DFT results

Formula, Case, Method, Remark, Result
the gas-phase protolysis CoCp(CO)2 + HI → CoI(CO)2 + CpH, -, ωB97X-D3(BJ), -, entropy change from separated reactants to the triplet-path TS at 298 K and 1 bar -118.3 J/(mol K); ZPE term in the triplet-channel enthalpy barrier referenced to infinitely separated reactants -12.2 kJ/mol
the gas-phase ligand exchange TaBr5 + Si2H6 → TaHBr4 + SiH3SiH2Br, -, ωB97X-D3(BJ), -, activation entropy at 298 K and 1 bar relative to the separated reactants on the singlet surface -163.0 J/(mol K); ZPE contribution to ΔH‡ relative to the separated reactants on the singlet surface 5.1 kJ/mol
gas-phase reaction MoOF4 + Si(OH)2(OSiH3)2 → Mo(OSi(OH)(OSiH3)2)(OH)F4, second reactant: a molecular model of a geminal silanol; surface modeled: silica, ωB97X-D3(BJ), -, activation entropy at 298 K and 1 bar relative to the separated reactants on the singlet surface -193.2 J/(mol K); ZPE contribution to ΔH‡ relative to the separated reactants on the singlet surface -5.3 kJ/mol
gas-phase reaction C6H5NH2 + Si(OCH3)(OSiH3)3 → CH3OH + Si(OSiH3)3(NHC6H5), second reactant: a molecular model of a methoxy group; surface modeled: silica, ωB97X-D3(BJ), -, activation entropy at 298 K and 1 bar relative to the separated reactants on the singlet surface -254.1 J/(mol K); ZPE contribution to ΔH‡ relative to the separated reactants on the singlet surface 12.6 kJ/mol
the gas-phase reaction CH3CH2SH + SiH(NH2)3 → H2 + Si(NH2)3(SCH2CH3), second reactant: a molecular model of a hydride on nitride; surface modeled: silicon nitride, ωB97X-D3(BJ), -, activation entropy at 298 K and 1 bar relative to the separated reactants on the singlet surface -185.9 J/(mol K); ZPE contribution to ΔH‡ relative to the separated reactants on the singlet surface -0.4 kJ/mol
bimolecular gas-phase addition step NH3 + RuOF4 → Ru(NH2)(OH)F4, -, ωB97X-D3(BJ), spin-contaminated, activation entropy at 298 K and 1 bar relative to the separated reactants on the singlet surface -142.9 J/(mol K); ZPE contribution to ΔH‡ relative to the separated reactants on the singlet surface -3.6 kJ/mol
gas-phase reaction Al(CH3CH(CH3)O)(CH3)2 + Si(NH2)4 → Al(NHSi(NH2)3)(CH3CH(CH3)O)(CH3) + CH4, second reactant: a molecular model of an amino group; surface modeled: silicon nitride, ωB97X-D3(BJ), -, activation entropy at 298 K and 1 bar relative to the separated reactants on the singlet surface -201.8 J/(mol K); ZPE contribution to ΔH‡ relative to the separated reactants on the singlet surface -3.1 kJ/mol
gas-phase oxygen transfer Rh(acac)(CO) + N2O → RhO(acac)(CO) + N2, acac: acetylacetonate, ωB97X-D3(BJ), spin-contaminated, activation entropy at 298 K and 1 bar relative to the separated reactants on the singlet surface -144.0 J/(mol K); ZPE contribution to ΔH‡ relative to the separated reactants on the singlet surface -6.9 kJ/mol
the gas-phase protolysis TaBr5 + HCl → TaBr4Cl + HBr, -, ωB97X-D3(BJ), -, activation entropy at 298 K and 1 bar relative to the separated reactants on the singlet surface -143.0 J/(mol K); ZPE contribution to ΔH‡ relative to the separated reactants on the singlet surface -3.5 kJ/mol
gas-phase formation of CH3Si(CH3)2SiH3 and H2 from SiH(CH3)3 and SiH4 by silylation, -, ωB97X-D3(BJ), -, activation entropy at 298 K and 1 bar relative to the separated reactants on the singlet surface -129.9 J/(mol K); ZPE contribution to ΔH‡ relative to the separated reactants on the singlet surface -4.1 kJ/mol
gas-phase protolysis Ni(CH2CHCH2)Cp + CH3OH → Ni(CH2CHCH2)(CH3O) + CpH, -, ωB97X-D3(BJ), -, activation entropy at 298 K and 1 bar relative to the separated reactants on the singlet surface -162.9 J/(mol K); ZPE contribution to ΔH‡ relative to the separated reactants on the singlet surface -8.2 kJ/mol
SiHCl3 + HN(CH3)2 → SiCl3N(CH3)2 + H2 (gas-phase protonolysis), -, ωB97X-D3(BJ), -, activation entropy at 298 K and 1 bar relative to the separated reactants on the singlet surface -168.9 J/(mol K); ZPE contribution to ΔH‡ relative to the separated reactants on the singlet surface -8.1 kJ/mol